Computed values

Q: What does PBEsol on rescaled r2SCAN geometries give for a free-standing (110) slab, 1.47 nm thick, of rhodium aluminide (Pm$\bar{3}$m) (7 atomic layers, 300 K, current along [001]) (remark: not checked against measurements)?
A: The ballistic conductance per width (Fermi level shifted by -0.2 eV) is 10.7 G₀/nm, the ballistic conductance per width (Fermi level shifted by -0.1 eV) is 11.1 G₀/nm, the ballistic conductance per width (Fermi level shifted by +0.1 eV) is 11.1 G₀/nm and the ballistic conductance per width (Fermi level shifted by +0.2 eV) is 11.0 G₀/nm.

Q: What does r2SCAN+rVV10 give for Al,Y-codoped polar orthorhombic (Pca2_1) Hf$_{0.5}$Zr$_{0.5}$O$_{2}$ with Al on 3.12% and Y on 3.12% of the cation sites and compensating vacancies on 1.56% of the O sites (stress-free, one quasi-random Hf15Zr15AlYO63 cell)?
A: The density is 7.962 g/cm³ and the effective polar phonon frequency is 302 cm-1.

Task: estimate the rev-vdW-DF2 result for the dissociation of adsorbed MoO$_{2}$Br$_{2}$ into adsorbed MoO$_{2}$Br and Br on H-precovered Mo(110) (5.3 H atoms per nm²) (1.12 nm² cell) (remark: this method missed its lab check on clean surfaces' barriers).
Answer: energy of the transition state relative to the gas-phase reactant -4.90 eV and energy of the transition state less that on the clean surface, both relative to the gas 0.28 eV

Task: estimate the r2SCAN+rVV10 in VASP result for MoF$_{6}$ on Ru(0001)-(1×1)-H with H in fcc hollow sites (coverage 0.99 per nm², intact) (remark: not checked against measurements).
Answer: adsorption energy (negative if bound) -0.59 eV

Q: What does harmonic transition-state theory on RPBE//rev-vdW-DF2 give for Ti(N(CH$_{3}$)$_{2}$)2Cl$_{2}$* + AlI$_{2}$* → Ti(N(CH$_{3}$)$_{2}$)2Cl* + AlClI$_{2}$* on the Al-terminated Al$_{3}$Ti(110) surface (remark: further bonds break past the saddle)?
A: The log10 of the forward rate constant in s⁻¹ (200 °C, per site at unit coverages) is 5.9, the log10 of the forward rate constant in s⁻¹ (300 °C, per site at unit coverages) is 7.2, the log10 of the forward rate constant in s⁻¹ (400 °C, per site at unit coverages) is 8.0 and the log10 of the backward rate constant in s⁻¹ (300 °C, per site at unit coverages) is 4.0.

Task: estimate the B3LYP-D4/C-PCM result for the first intermediate in the aqueous cleavage of the B-O bond of BF2-OSi(OH)3 (a cluster model of borosilicate glass) by water (helped by H3PO4) (3 further explicit waters, etchant at 1 mol/L, associative path; at this point: adduct).
Answer: B-O distance (bond to the leaving group) 1.416 Å

Q: What does B3LYP-D4/C-PCM give for the intermediate in the aqueous cleavage of the Si-Si bond of SiH(GeH3)(SiH3)-SiH3 (a cluster model of SiGe) by HF2⁻ (3 further explicit waters, etchant at 1 mol/L, associative path; at this point: adduct)?
A: The Si-Si distance (bond to the leaving group) is 2.339 Å, the Si-F distance (new bond) is 1.851 Å and the angle between the new bond and the bond to the leaving group is 94 degrees.

Task: estimate the HSE06 on r2SCAN geometries result for an O atom (neighbours Ga at 1.86 Å (which has 3 O), Zn at 1.97 Å (4 O), In at 2.15 Å (5 O); 2.86 Å from the defect) at an O vacancy (charge +1; the missing O was bonded to 1 Ga and 2 Zn; nearest metals Ga at 1.7 Å, Zn at 2.0 Å, Zn at 2.1 Å, Zn at 3.0 Å and Ga at 3.5 Å) in amorphous InGaZnO_x (In/Ga/Zn molar ratio 2/1/3) (remark: not checked against measurements; a learned potential made the glass; this form is never the stable one in HSE06).
Answer: isotropic ¹⁷O hyperfine coupling -39.5 MHz, principal ¹⁷O hyperfine value (smallest in size) -29.2 MHz, principal ¹⁷O hyperfine value (middle in size) -29.6 MHz and principal ¹⁷O hyperfine value (largest in size) -59.7 MHz

Q: What does PBEsol on r2SCAN geometries give for Mn migration by the interstitial mechanism in TaC (Fm-3m)?
A: The magnetic moment of Mn (in the lowest state) is 0.42 μB.

Q: What does r2SCAN meta-GGA give for the oxygen-tin pair (O$_\text{i}$–Sn$_\text{In}$) in IGZO (P2/m) (Ga and Zn ordered in rows, charge +1, on the In site with 6 O at 2.15 to 2.21 Å and the O site with 1 Ga at 1.94 Å and 3 In at 2.21 to 2.23 Å)?
A: The Bader charge of O (one atom 4.1 Å from the defect's centre) is -1.28 e.

Task: estimate the ωB97M-V//PBE0-D3(BJ) result for the gas-phase reaction SiH2Me2 + NH3 → SiH2Me(NH2) + CH4.
Answer: reaction enthalpy at 298 K -51.5 kJ/mol, Gibbs energy of reaction at 298 K and 1 bar -53 kJ/mol, Gibbs energy of reaction at 500 K and 1 bar -54 kJ/mol and Gibbs energy of reaction at 700 K and 1 bar -54 kJ/mol

Q: What does ωB97M-V/SMD//B3LYP-D4 give for the aqueous cleavage of the Si-N bond of Si(NH2)2(OH)-NHSiH3 (a cluster model of silicon nitride) by acetic acid (3 further explicit waters, etchant at 1 mol/L, associative path) (remark: this method missed its lab check; in ωB97M-V/SMD it lies below a neighboring minimum, so is no barrier from that side)?
A: The Gibbs energy of the third transition state relative to the separated reactants (H transfer, 25 °C) is -8.0 kJ/mol.

Q: What does dielectric-dependent range-separated hybrid r2SCAN give for (CO)_S in free-standing monolayer 2H-MoS$_{2}$?
A: The most stable charge with Fermi level in mid gap is 0.00 e, the highest stable charge is 1 e and the lowest stable charge is -1 e.

Task: estimate the RPBE//r2SCAN+rVV10 result for the reaction P (adatom) + Si (top layer) → P (top layer) + Si (adatom) (incorporation of an adatom) on clean strained Si(001)-(2×1), ε$_{∥}$ = −3.0% (2.22 nm² cell) (remark: not checked against measurements).
Answer: incorporation energy (negative if favourable) -0.43 eV

Q: What does ωB97X-D3(BJ) give for the SiCl$_{3}$(CH$_{2}$CH$_{2}$CH$_{3}$)···Si(O)(OSiH$_{3}$)$_{3}$ reactant complex on the gas-phase pathway to SiCl$_{3}$(CH$_{2}$CHCH$_{3}$) + Si(OH)(OSiH$_{3}$)$_{3}$ (doublet; second reactant: a molecular model of a non-bridging oxygen, which is an Si-O radical; surface modeled: silica)?
A: The C-H distance (bond that the reaction breaks) is 1.10 Å, the C-H Mayer bond order (bond that the reaction breaks) is 0.95, the O-H distance (bond that the reaction forms) is 2.77 Å and the O-H Mayer bond order (bond that the reaction forms) is 0.00.

Q: What does rev-vdW-DF2 give for CH$_{3}$NHC* → CH$_{3}$NC* + H* on Cu(111)?
A: The N-H distance in the transition state (breaking bond) is 1.44 Å, the magnitude of the transition state's imaginary frequency (rigid slab) is 1466 cm-1, the net Bader charge on the adsorbate in the transition state is -0.42 e and the zero-point correction to the forward barrier is -0.22 eV.

Q: What does PBEsol ΔSCF on r2SCAN+rVV10 geometries give for a surface Ge atom (bonded to H and 3 Ge; level with the surface's top heavy atom; one of 12 alike) of Ge(110) surface with each outermost Ge atom capped by one H atom (remark: a 3p hole stands in for the 3d one)?
A: The core-level Ge 3d5/2 binding energy (from the vacuum level, calibrated to one measured line) is 33.92 eV and the core-level Ge 3d5/2 binding-energy shift (relative to the substrate's own line) is 0.20 eV.

Q: What does HSE06 hybrid DFT give for an interstitial hydrogen atom in fluorite calcium fluoride (in its lowest form at each charge) (remark: not checked against measurements)?
A: The transition level above valence band (+1/-1) is 6.03 eV, the pressure coefficient of the transition level's height above the valence band (+1/-1) is 5 meV/GPa and the pressure coefficient of the transition level's depth below the conduction band (+1/-1) is 71 meV/GPa.

Q: What does r2SCAN+rVV10 give for one Na atom on free-standing monolayer 1H-MoTe2 with O in place of one Te of the upper face (remark: this method missed its lab check; a lower path may be missing)?
A: The energy relative to the free atom (at the transition state for passing through) is 2.33 eV, the energy relative to bulk Na (at the transition state for passing through) is 3.46 eV and the energy relative to an adatom on the pristine sheet (at the transition state for passing through) is 3.44 eV.

Q: What does PBE0-D3(BJ) give for the gas-phase reaction TiMe(NMe2)3 → Ti(NMe2)3 + Me?
A: The Ti-C distance to the leaving ligand in the reactant is 2.110 Å, the total Wiberg-Mayer bond order to the leaving ligand is 0.78, the relaxed force constant of the bond that breaks is 176 N/m, the Bader charge on the leaving ligand in the reactant is -0.55 e and the electronic dissociation energy to unrelaxed fragments is 332 kJ/mol.

Q: What does HSE06 on r2SCAN+rVV10 geometries give for an unsupported 8-cation-layer (101) slab cleaved from ferroelectric o-Hf$_{0.5}$Zr$_{0.5}$O$_{2}$ (Pca21) (polar axis c, Hf and Zr in alternate planes, with 1 × (Cl⁻ added on the positive face and H⁺ added on the negative face) per 37 Å² cell) (remark: this method missed its lab check; sensitive to the arrangement of H; the k-mesh can miss a band edge)?
A: The ionisation energy (from the bulk band edge, polarization's positive face) is 8.18 eV and the ionisation energy (from the bulk band edge, polarization's negative face) is 6.72 eV.

Q: What does ωB97X-D3(BJ) give for gaseous Ti(NMe2)2(OH)2 (name: bis(dimethylamido)dihydroxotitanium)?
A: The zero-point energy is 5.175 eV.

Q: What does HSE06-D3(BJ)//r2SCAN+rVV10 give for the etch step (*O)3Si(OCH3) + HF(g) + H2O(g) → (*O)3SiF + CH3OH(g) + H2O(g) (HF replacing OCH3, with H2O as the proton's relay) on α-cristobalite SiO2(101) with 4.9 single silanols per nm² (1.63 nm² cell) (remark: not checked against measurements)?
A: The co-adsorption energy of both molecules before reaction (negative if bound) is -1.37 eV, the reaction energy (from the separated reactants to the separated products) is -0.16 eV, the reaction energy (from the separated reactants to the separated products, at the best site found) is -0.25 eV, the reaction energy (from the separated reactants to the adsorbed products, before desorption) is -1.17 eV and the desorption energy of both gaseous products is 1.01 eV.

Q: What does scalar-relativistic r2SCAN give for the isolated neutral Ti–Cr diatomic system (lowest electronic state found, positive if the Cr end is positive)?
A: The dipole moment (1.8 Å apart) is -0.33 D.

Q: What does r2SCAN-D4//ωB97X-D3(BJ) give for SiHCl$_{3}$ + SiH$_{4}$ → SiH$_{3}$SiCl$_{3}$ + H$_{2}$ (silylation, gas phase) (remark: not checked against measurements)?
A: The activation enthalpy at 298 K (from separated reactants, singlet path) is 262.7 kJ/mol.

Task: estimate the r2SCAN meta-GGA result for an In atom (neighbours O at 1.99, 2.09, 2.15, 2.17 and 2.23 Å; nearest metal Zn at 2.93 Å; 2.33 Å from the defect) at an O vacancy (charge +2; the missing O was bonded to 3 In and 1 Zn; nearest metals In at 2.3 Å, In at 2.3 Å, Zn at 2.6 Å, In at 2.6 Å and In at 3.7 Å) in amorphous InGaZnO_x (In/Ga/Zn molar ratio 5/1/3) (remark: not checked against measurements; a learned potential made the glass; without the cell's charged background, about 0.2 eV higher per unit of positive charge; with the core hole its sign may differ).
Answer: initial-state In 1s binding-energy shift (relative to its element's mean in the defect-free film) 0.17 eV and initial-state In 1s binding-energy shift (relative to the same atom without the defect) 0.73 eV

Q: What does a collision-limit estimate on ωB97M(2)//PBE0-D3(BJ) give for the gas-phase reaction [Zn(OEt)2]2 → 2 Zn(OEt)2 (remark: not checked against measurements)?
A: The log10 of an upper bound on the high-pressure rate constant in s⁻¹ (200 °C) is 0.4, the log10 of an upper bound on the high-pressure rate constant in s⁻¹ (300 °C) is 3.7 and the log10 of an upper bound on the high-pressure rate constant in s⁻¹ (400 °C) is 6.1.

Task: estimate the LAK on r2SCAN geometries result for an In atom (bonded to 6 O at 2.11 to 2.25 Å) in a-In-Zn-O (cation ratio In:Zn = 1:2) (defect-free, quenched sample 1) (remark: such values missed their lab check, which had only other elements; a learned potential made the glass).
Answer: quadrupole coupling C_Q of ¹¹⁵In -170 MHz

Q: What does r2SCAN meta-GGA give for an O atom (bonded to 2 In and 1 Ga; 2.74 Å from the defect) at interstitial H (charge -1; as a hydroxyl; nearest metals Zn at 2.5 Å, In at 2.6 Å, In at 2.6 Å, Zn at 2.9 Å and Ga at 3.0 Å) in amorphous In-Ga-Zn oxide (In:Ga:Zn = 2:2:1) (remark: not checked against measurements; a learned potential made the glass; metals trap two of the electrons, and in HSE06 such forms are almost never as stable as charge +1; includes a lasting rearrangement of the glass; without the cell's charged background, about 0.2 eV higher per unit of positive charge; with the core hole its sign may differ)?
A: The initial-state O 1s binding-energy shift (relative to its element's mean in the defect-free film) is -0.29 eV and the initial-state O 1s binding-energy shift (relative to the same atom without the defect) is -0.01 eV.

Q: What does RPBE at r2SCAN's lattice give for As on Si's site next to interstitial O in 4H-SiC (P63mc) (4H polytype, charge +1, C1 symmetry, local vibrational mode: the only one, an asymmetric C-O-Si stretch)?
A: The harmonic wavenumber is 1277 cm-1.

Q: What does HSE06 on r2SCAN+rVV10 geometries give for K in place of Ba at the 180° domain wall on (100) in tetragonal BaTiO3 (with a and b clamped to SrTiO3, charge -1, defect at (0, 0, 0) of the non-polar parent's cell, one defect per 65 Å² of wall) (remark: not checked against measurements; uncorrected for its images' field, which can attract the wall)?
A: The binding energy to the wall (positive if they attract) is 0.001 eV and the size of its energy difference between the two domains is 0.000 eV.

Q: What does HSE06-D3(BJ)//r2SCAN+rVV10 give for the reaction BH* → B* + H* (decomposition of an adsorbed fragment; the group's H moves to a surface Ge atom that is two bonds from its site) bridging the two atoms of one dimer (Ge and Ge) on otherwise clean Si(001)-2×1, with its top layer of Ge (2.36 nm² cell) (remark: r2SCAN+rVV10 missed its lab check on barriers; other bonds change too)?
A: The reverse barrier is 1.66 eV.